r2SCAN on r2SCAN+rVV10 geometries predicts that a freestanding Hf$_{0.5}$Zr$_{0.5}$O$_2$ membrane with ($\bar{1}$11) faces and 6 cation layers, derived from the monoclinic P21/c polymorph (Hf and Zr in alternate planes, with 2 H2O taken up on each face, doped with 1 Ge for Hf per 44 Å² cell, dopants in the outermost cation layer at the face with the higher vacuum level before doping) (remark: not checked against measurements; includes a lasting rearrangement of the host; sensitive to the arrangement of H) has a doping-induced shift in the vacuum-level offset (high-E$_{vac}$ side minus low-E$_{vac}$ side, as assigned before doping) of -0.43 eV.

r2SCAN+rVV10 predicts that the etch step (*O)3SiF + HF(g) + H2O(g) → (*O)2SiF2 + *OH + H2O(g) (HF breaking the Si-O back bond, with H2O as the proton's relay) on a-SiO$_2$ slab carrying 1.4 free OH per nm² of surface (1.45 nm² slab cell, reaction at the Si with starting bonds of 1.58 Å to F and 1.63, 1.63 and 1.65 Å to O, of which the 1.65 Å one is cleaved) (remark: one patch of a glass that a learned potential made; one site of one small amorphous model; other bonds change too; the saddle covers only part of the step; the surface is metastable, as it has a lower form) has a lower bound on the imaginary frequency of the transition state of 269 1/cm.

HSE06 on r2SCAN geometries predicts that CdTe (F-43m) with Cl on 3.12% of the Te sites (4.5×10²⁰ cm⁻³) (periodic array of neutral dopants, at the undoped r2SCAN+rVV10 lattice, no spin-orbit coupling) (remark: not checked against measurements) has a Fermi energy measured from the bottom of the conduction band for rigid filling of the undoped host bands with as many electrons of 1.035 eV and a DOS(E$_F$) of the pristine host under equivalent rigid-band electron doping of 1.6e+21 per eV per cm³.

DD-PBE0 on HSE06 geometries predicts that a tungsten atom occupying a gallium lattice site in β-Ga$_2$O$_3$ (charge 0, spin 3/2, on the Ga site with 6 O at a mean 2.00 Å, about Cs symmetry, nucleus: Ga with 6 O at 1.93 to 2.09 Å, 3.13 Å from the atom with the most spin, mean of 2 alike) has a ⁶⁹Ga quadrupole coupling constant of 12.4 MHz and a site spin magnetisation (Voronoi-cell integration) of 0.009 electrons.